crystal; space group; system; theory; remark; result
ordered In0.25Al0.75Sb; I-42m; -; r2SCAN; -; volume 30.8 Å³ per atom
ordered IrIn0.5Ga0.5; P4/mmm; -; PBEsol; without LO-TO splitting; top optical phonon 229 cm⁻¹
Al2NiRuTi2; P-6m2; -; PET-OMat-S (machine-learned potential); -; energy of formation -0.50 eV per atom
ZnAgCd2Ba; Fmm2; -; SOGGA; -; density of states within about 0.4 eV of the Fermi level 0.597 states/eV per atom
BaCaZn2Ge2; P-3m1; -; PET-OMat-S (machine-learned potential); -; lowest optical phonon at the zone centre (negative if imaginary) 55.61 cm⁻¹
PdPt5Sn2; I4/mmm; -; r2SCAN; -; volume 16.2 Å³ per atom
PbCdAgNaO4; I-4; -; PBEsol; -; volume 16.6 Å³ per atom
BiSb3Te6; Pm; -; r2SCAN+D4; -; volume 33.7 Å³ per atom
Al7AsSb6; R3m; -; PBEsol; without LO-TO splitting; top optical phonon 352 cm⁻¹
CaK2H3F; Immm; -; HSE06; -; longest distance from H to its first shell of neighbours 2.294 Å
PdPtSe4; P21/c; -; M06-2X; -; computed band gap 3.59 eV
ordered In0.6Ga0.2Al0.2Sb; R3m; -; LDA; doubtful: it includes the strain energy of another functional's geometry; energy of formation -0.09 eV per atom
NaGaGeSeS3; P1; -; PBEsol; -; volume 24.7 Å³ per atom
Ag2AuNi; R3m; -; EAM (force field); without LO-TO splitting; top optical phonon 210 cm⁻¹
Cs2Rb2BeAsP; R3m; +2.25% biaxial strain in the (0001) plane, other dimensions held; r2SCAN; -; "energy relative to the unstrained cell 4.297 meV/atom; mean in-plane stress, positive in tension 0.728 GPa"
Co2Si2Ge; P-3m1; -; SevenNet-0 (machine-learned potential); -; lowest optical phonon at the zone centre (negative if imaginary) 113.9 cm⁻¹